Computed values

According to HSE, an aluminum–boron defect pair (AlSi–BSi) in diamond cubic silicon (in its lowest form at each charge) (remark: the pair may not be bound) has an ε(-1/-2) − E_VBM at ΔV/V = -1.5% (hydrostatic) of 0.448 eV, an ε(-1/-2) − E_VBM at ΔV/V = +1.5% (hydrostatic) of 0.468 eV, a (-1/-2) transition level above the valence band maximum under -2% biaxial (001) in-plane strain, for the lowest-energy orientation of 0.380 eV, a (-1/-2) transition level above the valence band maximum under +2% biaxial (001) in-plane strain, for the lowest-energy orientation of 0.331 eV, a (-1/-2) charge transition level above the VBM at -1% strain under uniaxial stress along [110], most favorable defect orientation of 0.403 eV and a (-1/-2) charge transition level above the VBM at +1% strain under uniaxial stress along [110], most favorable defect orientation of 0.437 eV.